B3LYP-D4/C-PCM run on the aqueous cleavage of the Si-O bond of Si(OH)2F-OSiH3 (a cluster model of SiO2) by HF with H3PO4, 3 further explicit waters, etchant at 1 mol/L, its parts already together, associative path (remark: this method missed its lab check) finished: Gibbs energy rise at 25 °C (between the two points that set ωB97M-V's barrier) = 44.3 kJ/mol